First-principles data

rubidium indium selenide (I4/mcm) was studied in DD-RSH-CAM with spin-orbit coupling, where its computed electronic band gap equals 3.2 eV.
Within PBE, intermetallic Cs₂SrAu₄ (Pbam) is found to have an atomic volume of 41 Å³ per atom.
Within r2SCAN, Ca₂FeReO₆ (calcium iron rhenium oxide) (P2₁/c) is found to have a mass per unit volume of 6.07 g/cm^3, an E_hull (compound itself excluded from the hull) of 42 meV atom⁻¹ and a cohesive energy of the solid of 5.72 eV per atom.
Within r2SCAN, Li6Mg2Mn3O8 (C2) is found to have a maximum local magnetic moment of 3.84 μ_B, a magnetisation μ0M of 0.00 T and a FM stabilisation energy against the most favourable competing order of -159 meV per magnetic atom.
potassium hexaiodotechnetate (Fm3̄m) was studied in r2SCAN, where its maximum local magnetic moment equals 2.37 μ_B, its magnetisation μ0M equals 0.00 T and its FM stabilisation energy against the most favourable competing order equals -14 meV per magnetic atom.
LiHS·H2O (Cmc21) was studied in optB86b-vdW, where its mass per unit volume equals 1.34 g/cm^3 and its E_hull (compound itself excluded from the hull) equals -9 meV atom⁻¹.
intermetallic Zr₂FeAl₃ (Pmna) was studied in PBE, where its total magnetic moment per atom equals 0.0 Bohr magnetons per atom.
Cs2PtI2Cl4 (I4/mmm) was studied in PBE, where its total magnetic moment per atom equals 0.0 Bohr magnetons per atom.